Simulation summary

- tetragonal ordered Cd$_{0.5}$Zn$_{0.5}$S in I$\bar{4}$2d, p-type conduction: HSE06 + SOC Seebeck coefficient α for a doping density of 1e+18/cm³ at 300 K 562 μV K⁻¹, Seebeck coefficient α for a doping density of 1e+19/cm³ at 300 K 366 μV K⁻¹, Seebeck coefficient α for a doping density of 1e+20/cm³ at 300 K 192 μV K⁻¹, Seebeck coefficient α for a doping density of 1e+21/cm³ at 300 K 67 μV K⁻¹